Calculated properties

We ran r2SCAN+rVV10 on AlAsSe3 (C2/m) and found that its occupation n_3p per Al atom is 1.7, its occupation n_4s per As atom is 1.8, its VBM-referenced center of mass of the occupied As 4s partial DOS is -10.70 eV, its occupation n_4p per As atom is 2.9, its occupation n_4p per Se atom is 4.4 and its VBM-referenced center of mass of the occupied Se 4p partial DOS is -2.61 eV.
We ran r2SCAN on cesium iridium fluoride (CsIrF6) (R-3) and found that its formation energy per atom is -2.16 eV per atom.
We ran r2SCAN on NbPdSi (Pnma) and found that its mean imaginary part of the interband dielectric function from 800 to 2500 nm is 29.
When cobalt nickel palladium nitride (Co2NiPdN) (P4/mmm) is calculated with r2SCAN, the occupation n_2p per N atom is 4.4 and the occupied N 2p band center relative to the Fermi level is -6.76 eV.
When intermetallic La7PdPt4 (Cm) is calculated with r2SCAN, the nearest-neighbour La–Pt distance is 2.91 Å and the nearest-neighbour La–Pd distance is 2.95 Å.
We ran r2SCAN on Sc2MnInC (P4/mmm) and found that its free-carrier plasma frequency is 3.27 eV, its root-mean-square Fermi velocity is 4.57 ×10⁵ m/s, its electrical resistivity times electron MFP is 23.5 ×10⁻¹⁶ Ω m², its minimum plasma energy ħω_p is 2.89 eV, its highest plasma frequency ω_p in any direction is 3.45 eV and its resistivity–mean free path product along the best axis is 21.6 ×10⁻¹⁶ Ω m².
We ran r2SCAN on NbPt12In3 (P4/mmm) and found that its R at λ = 450 nm is 59 %, its R at λ = 550 nm is 65 %, its R at λ = 633 nm is 64 % and its R at λ = 650 nm is 64 %.
We ran r2SCAN on CeEuCo4Si4 (P4/mmm) and found that its unscreened plasma energy of the conduction electrons is 3.34 eV, its minimum unscreened ħω_p over polarizations is 3.07 eV, its lowest plasmon excitation energy is 16.79 eV, its Q_LSP (−ε′/ε″) at 633 nm is 0.07, its solar absorptance α_s (opaque) is 47 % and its visible light transmittance of a 10 nm film is 35 %.